Computed values

When the Br_S defect in 2H-MoS2 is calculated with DD-RSH-CAM, the emission width at 300 K (hole capture at charge 0) is 0.25 eV. When a (0001) slab of Ni1 P8 Ta1 [P-31c, no. 163] (P-terminated, with 3 P beneath) is calculated with r²SCAN, the work function is 5.04 eV.